Within r2SCAN+U, MnF4 (P4332) (temperature: 300) (remark: without scattering by spins) is found to have a lattice thermal conductivity in its best direction at 300 K by the Boltzmann equation in r2SCAN+U of 1.37 W/(m K), a mean lattice thermal conductivity with one isotope of each element at 300 K by the Boltzmann equation in r2SCAN+U of 1.37 W/(m K), a lattice thermal conductivity along a at 300 K by the Boltzmann equation in r2SCAN+U of 1.37 W/(m K), a lattice thermal conductivity along b at 300 K by the Boltzmann equation in r2SCAN+U of 1.37 W/(m K) and a lattice thermal conductivity along c at 300 K by the Boltzmann equation in r2SCAN+U of 1.37 W/(m K). Within r2SCAN+U, trigonal ScAlMoO6 (No. 149) (temperature: 300) is found to have a lattice thermal conductivity in its best direction at 300 K by the Boltzmann equation in r2SCAN+U of 5.29 W/(m K), a mean lattice thermal conductivity with one isotope of each element at 300 K by the Boltzmann equation in r2SCAN+U of 5.11 W/(m K), a share of the heat-carrying phonons' scattering that is by four-phonon collisions at 300 K by the Boltzmann equation in r2SCAN+U of 6 % and a free path beyond which half of the heat is carried at 300 K by the Boltzmann equation in r2SCAN+U of 18.8 nm.